DFT results

When Ga₄GeAs₃ [P4̄3m, cubic] is calculated with r²SCAN, the signed spin polarisation of the current (majority +, minority −) is 0.00 %, the minimum directional plasma frequency is 3.90 eV, the intraband plasma frequency maximised over crystal directions is 3.90 eV, the resistivity–mean free path product is 21.0 10⁻¹⁶ Ω m², the ρ × λ (best axis) is 21.0 10⁻¹⁶ Ω m² and the resistivity scaling figure of merit ρ_0 × λ (worst axis) is 21.0 10⁻¹⁶ Ω m².